DFT results

Compound & Symmetry & System & Theory & Remark & Defect formation energy [eV] \\
\hline
Sr2AgZn4Ga3 & P-4m2 & neutral Ag-on-Ga antisite (5-fold site), 30-atom cell, from the pure elements & GAM & doubtful: it includes the strain energy of another functional's geometry & 0.44 \\
Ti4GaSiC2 & P-6m2 & neutral Ga-on-Ti antisite (site 2 of 2), 32-atom cell, from the pure elements & LDA & doubtful: it includes the strain energy of another functional's geometry & 3.07 \\
NbZrCAs & No. 164 & V$_{As}^{0}$, 32-atom supercell, elemental reference states & PBEsol & - & 2.98 \\
RhFe$_{3}$Sb$_{8}$ & No. 10 & V$_{Fe}^{0}$ (site 1 of 2), 24-atom supercell, elemental reference states & PBEsol & - & 1.16 \\
Pt$_{2}$V$_{2}$SSe$_{7}$ & No. 6 & S$_{Se}^{0}$ (site 7 of 7), 24-atom supercell, elemental reference states & PET-OMat-S (machine-learned potential) & doubtful: it includes the strain energy of another functional's geometry & -0.04 \\
Pb8Se3Te5 & P2/m & neutral Te vacancy (site 1 of 3), 32-atom cell, from the pure elements & PET-OMAD-S (machine-learned potential) & - & 1.90 \\
BaMg6Sn2 & P4/mmm & neutral Sn-on-Mg antisite (14-fold site), 36-atom cell, from the pure elements & PBEsol & - & -0.40 \\
Zr$_{2}$N$_{2}$O & No. 139 & V$_{N}^{0}$, 25-atom supercell, elemental reference states & optPBE-vdW & doubtful: it includes the strain energy of another functional's geometry & 3.86 \\
ReZrSe$_{4}$ & No. 2 & Se$_{i}^{0}$, 36-atom supercell, elemental reference states & vdW-DF3-opt1 & doubtful: it includes the strain energy of another functional's geometry & 1.34 \\
AlSc$_{5}$N$_{6}$ & No. 164 & V$_{N}^{0}$ (site 3 of 3), 48-atom supercell, elemental reference states & r²SCAN+D3(BJ)-ATM & - & 4.24 \\
Sn$_{3}$Rh$_{4}$Sb & No. 6 & V$_{Sb}^{0}$, 32-atom supercell, elemental reference states & r²SCAN+SOC & doubtful: it includes the strain energy of another functional's geometry & 3.66 \\
Ir$_{4}$MgSr$_{2}$Ge$_{3}$ & No. 115 & He$_{i}^{0}$, 30-atom supercell, elemental reference states & PBEsol & - & 2.07 \\
Pt$_{3}$ZrS$_{2}$Se$_{6}$ & No. 156 & S$_{Se}^{0}$ (site 1 of 6), 36-atom supercell, elemental reference states & PET-MAD-S 1.6 (machine-learned potential) & doubtful: it includes the strain energy of another functional's geometry & -0.05 \\
SnFe$_{2}$Sr$_{3}$O$_{9}$ & No. 147 & V$_{O}^{0}$ (next to 2 Fe), 45-atom supercell, elemental reference states & r2SCAN & - & 1.00 \\
Mo$_{5}$W$_{5}$Nb$_{2}$ & No. 12 & V$_{Nb}^{0}$, 36-atom supercell, elemental reference states & r2SCAN & - & 4.08 \\
BaNaBO$_{3}$ & No. 12 & V$_{Ba}^{0}$, 48-atom supercell, elemental reference states & r²SCAN+D3(BJ)-ATM & - & 9.33 \\
cubic H₄KRb₃ & Pm3̄m & V_H[0] defect (next to 6 Rb), 32-atom cell, from the pure elements & LDA & doubtful: it includes the strain energy of another functional's geometry & 1.06 \\
Ca2Cu4ZnGa3 & P-4m2 & neutral Ga vacancy (5-fold site), 30-atom cell, from the pure elements & HSE06 & doubtful: it includes the strain energy of another functional's geometry & 1.18 \\
RhLiRb$_{2}$H$_{6}$ & No. 164 & V$_{Rh}^{0}$, 60-atom supercell, elemental reference states & r2SCAN & - & 9.64 \\
AlMoWTi & No. 216 & V$_{Al}^{0}$, 32-atom supercell, elemental reference states & PET-OMat-S (machine-learned potential) & - & 2.19 \\
AgAlSe$_{2}$ (silver aluminium diselenide) & No. 115 & Ag$_{Se}^{0}$, 32-atom supercell, elemental reference states & r2SCAN & - & 3.65 \\
Zr$_{2}$Hf$_{2}$SSe$_{7}$ & No. 156 & V$_{S}^{0}$, 48-atom supercell, elemental reference states & rVV10 & - & 4.02 \\
SrMg7Al5 & Cm & neutral Mg vacancy (next to 5 Al, 8 Mg and 1 Sr), 26-atom cell, from the pure elements & r2SCAN & - & 0.97 \\
NiCoZr$_{4}$ & No. 97 & V$_{Ni}^{0}$, 24-atom supercell, elemental reference states & r²SCAN+rVV10 & - & 2.13 \\